The initial uptake of bis(ethylcyclopentadienyl)ruthenium after the inhibitor pyrrole (100 Pa; a full layer wherever it stays) on bare Cu(111) versus methylated amorphous SiO2 (a model of SiOCH), with 2.8 Si-CH3 and 1.4 OH per nm² (precursor at 10 Pa) was studied in transition-state theory on rev-vdW-DF2//r2SCAN+rVV10 (no better than guessing on published processes) (remark: this method missed its lab check on sticking probabilities; first steps on ideal surfaces, not a film's selectivity; one patch of a glass that a learned potential made; the limits are for a further step that takes 1 s or no time; the slab may have a lower form; this approach missed its lab check on selectivity; uptake on Cu(111) is rough; uptake on SiOCH may be too high), where its lower limit of log10 of the uptake rate on Cu(111) over that on SiOCH (150 °C) equals 12.1, its lower limit of log10 of the uptake rate on Cu(111) over that on SiOCH (250 °C) equals 11.2, its lower limit of log10 of the uptake rate on Cu(111) over that on SiOCH (350 °C) equals 8.9, its upper limit of log10 of the uptake rate on Cu(111) over that on SiOCH (150 °C) equals 17.2, its upper limit of log10 of the uptake rate on Cu(111) over that on SiOCH (250 °C) equals 13.0 and its upper limit of log10 of the uptake rate on Cu(111) over that on SiOCH (350 °C) equals 10.4.